C14 CaMg₂ by r2SCAN → enthalpy of formation -0.13 eV per atom; vs lab value: formation enthalpy = -40.2 kJ/mol (Laves phase, 298 K, Sn solution calorimetry)
F₆K₂Y (P-62m, #189) by r2SCAN → enthalpy of formation -3.31 eV per atom
CuGe₂O₆Zn (C2/c, #15) by r2SCAN → enthalpy of formation -1.52 eV per atom
Rh₅Ta₂V (Pbam, #55) by r2SCAN → enthalpy of formation -0.58 eV per atom
Ag₂Cl₈SbSr (P2/m, #10) by r2SCAN+rVV10 → enthalpy of formation -1.30 eV per atom
Ba₂InSr (P4/mmm, #123) by r2SCAN → enthalpy of formation -0.29 eV per atom
CuGa₃Sc₃ (C2/m, #12) by r2SCAN → enthalpy of formation -0.62 eV per atom
Mn₃W₄ (P6/mmm, #191) by r2SCAN → enthalpy of formation 0.14 eV per atom
Cs₂F₅NaNbO (I4mm, #107) by r2SCAN → enthalpy of formation -3.08 eV per atom
CGa₂OTi₄ (P-3m1, #164) by r2SCAN → enthalpy of formation -1.21 eV per atom
C₁₃H₁₆O₄S₂ (P2₁, #4) by r2SCAN+rVV10 → enthalpy of formation -0.23 eV per atom
CeCl₆CsTl (P-31c, #163) by r2SCAN+rVV10 → enthalpy of formation -2.08 eV per atom
In₂Pd₂Sr (I4/mmm, #139) by r2SCAN → enthalpy of formation -0.67 eV per atom
C₃In₃Mo₄Ti₂ (C2/c, #15) by r2SCAN → enthalpy of formation -0.33 eV per atom
V4ZnC3 (P63/mmc) by r2SCAN → enthalpy of formation -0.52 eV per atom
B₄HfNb (Immm, #71) by r2SCAN → enthalpy of formation -0.92 eV per atom
Sc6As3P2Te (C2/m) by r2SCAN → enthalpy of formation -1.59 eV per atom
Ce₃La₄N₈Tb (R-3m, #166) by r2SCAN → enthalpy of formation -1.64 eV per atom
S₄Tl₂UY (P2/m, #10) by r2SCAN+rVV10 → enthalpy of formation -1.52 eV per atom
MgNSc₃ (Pm, #6) by r2SCAN → enthalpy of formation -0.83 eV per atom
Sr3NbV2O9 (P2) by r2SCAN+U → enthalpy of formation -3.10 eV per atom
YNiAuSi2 (I-4m2) by r2SCAN → enthalpy of formation -0.70 eV per atom
C₂₀H₂₅NO₅ (P1, #1) by r2SCAN+rVV10 → enthalpy of formation -0.19 eV per atom
AmFeKLaO₆ (F-43m, #216) by r2SCAN+U → enthalpy of formation -2.56 eV per atom